formula	symmetry	theory	μe (AMSET, 600 K) [cm²/(V s)]	n-type PF_max at 600 K calculated with AMSET [μW/(cm K²)]	S (AMSET, ne = 10¹⁹ cm⁻³, T = 600 K) [uV/K]	zT_max (n-type, 600 K, assumed κ_lat)	μe (AMSET, 600 K, second-best axis) [cm²/(V s)]	intrinsic electron–polar-phonon scattering rate at 600 K [per ps]
Sn2Na2Rb2Sb2BrCl	P-3m1	AMSET without the carriers' screening of phonons (r2SCAN's bands fitted to HSE06's, with spin-orbit coupling)	32	21.4	-417	0.85	47	135.2